| Compound | Theory | Computed band gap [eV] | experiment |
|---|---|---|---|
| laurite (ruthenium(IV) sulfide) | HSE06@PBE | 1.5 | band gap 1.25 eV (pyrite, n-type) |